Calculations on orthorhombic RhSe in Cmcm with r²SCAN+rVV10 yield a principal component of the electric field gradient at the rhodium site of 2.02 ×10²¹ V/m², a η of the EFG at Rh of 0.66, a principal component of the electric field gradient at the selenium site of -9.24 ×10²¹ V/m² and a η of the EFG at Se of 0.20.
With r2SCAN, we obtain for orthorhombic La4GeSiN in Cmcm a principal component of the electric field gradient at the nitrogen site of 3.68 ×10²¹ V/m², a η of the EFG at N of 0.02, a size of the N NMR quadrupolar coupling CQ of 1.82 MHz and a max. NQR freq. (N) of 1.37 MHz.
With r²SCAN+rVV10, we obtain for orthorhombic AgK2CsCl4 in Cmcm a principal component of the electric field gradient at the cesium site of -0.74 ×10²¹ V/m², a η of the EFG at Cs of 0.00, a size of the Cs NMR quadrupolar coupling CQ of 0.061 MHz, a max. NQR freq. (Cs) of 0.013 MHz, a principal component of the electric field gradient at the potassium site of 0.68 ×10²¹ V/m² and a η of the EFG at K of 0.29.
Calculations on InTiS2 in R-3m with r2SCAN yield a principal component of the electric field gradient at the indium site of 7.61 ×10²¹ V/m², a η of the EFG at In of 0.00, a size of the In NMR quadrupolar coupling CQ of 142 MHz, a max. NQR freq. (In) of 23.7 MHz, a principal component of the electric field gradient at the titanium site of -2.14 ×10²¹ V/m² and a η of the EFG at Ti of 0.00.
Calculations on monoclinic PdCeKSe3 in P21/m with r²SCAN+rVV10 yield a principal component of the electric field gradient at the potassium site of -0.52 ×10²¹ V/m², a η of the EFG at K of 0.77, a size of the K NMR quadrupolar coupling CQ of 0.753 MHz and a max. NQR freq. (K) of 0.412 MHz.
With r²SCAN+U, we obtain for monoclinic V5CuO12 in C2 a principal component of the electric field gradient at the copper site of 2.38 ×10²¹ V/m², a η of the EFG at Cu of 0.70, a size of the Cu NMR quadrupolar coupling CQ of 12.7 MHz and a max. NQR freq. (Cu) of 6.82 MHz.
With r2SCAN, we obtain for SrCoAl2 in Cmcm a principal component of the electric field gradient at the strontium site of -7.97 ×10²¹ V/m², a η of the EFG at Sr of 0.81, a size of the Sr NMR quadrupolar coupling CQ of 58.8 MHz, a max. NQR freq. (Sr) of 9.25 MHz, a principal component of the electric field gradient at the cobalt site of 3.69 ×10²¹ V/m² and a η of the EFG at Co of 0.07.
With r²SCAN+rVV10, we obtain for BaLaI4 in C2/c a principal component of the electric field gradient at the barium site of 4.12 ×10²¹ V/m², a η of the EFG at Ba of 0.65, a size of the Ba NMR quadrupolar coupling CQ of 23.5 MHz, a max. NQR freq. (Ba) of 12.6 MHz, a principal component of the electric field gradient at the lanthanum site of -8.43 ×10²¹ V/m² and a η of the EFG at La of 0.27.
With r2SCAN, we obtain for monoclinic Pt5Pd2La5 in C2/m a principal component of the electric field gradient at the palladium site of 11.0 ×10²¹ V/m², a η of the EFG at Pd of 0.38, a size of the Pd NMR quadrupolar coupling CQ of 176 MHz and a max. NQR freq. (Pd) of 51.4 MHz.
Calculations on tetragonal BiRh4La2Sb3 in P-4m2 with r2SCAN yield a principal component of the electric field gradient at the lanthanum site of 3.61 ×10²¹ V/m², a η of the EFG at La of 0.20, a size of the La NMR quadrupolar coupling CQ of 18.0 MHz, a max. NQR freq. (La) of 3.84 MHz, a principal component of the electric field gradient at the bismuth site of -39.3 ×10²¹ V/m² and a η of the EFG at Bi of 0.00.
With r²SCAN+rVV10, we obtain for TlInF2 in P4mm a principal component of the electric field gradient at the thallium site of -4.00 ×10²¹ V/m², a η of the EFG at Tl of 0.00, a principal component of the electric field gradient at the indium site of -9.28 ×10²¹ V/m², a η of the EFG at In of 0.00, a size of the In NMR quadrupolar coupling CQ of 173 MHz and a max. NQR freq. (In) of 28.9 MHz.
Calculations on tetragonal Zn3Rh4As in P4/mmm with r2SCAN yield a principal component of the electric field gradient at the rhodium site of 3.90 ×10²¹ V/m², a η of the EFG at Rh of 0.94, a principal component of the electric field gradient at the arsenic site of 1.03 ×10²¹ V/m², a η of the EFG at As of 0.00, a size of the As NMR quadrupolar coupling CQ of 7.77 MHz and a max. NQR freq. (As) of 3.89 MHz.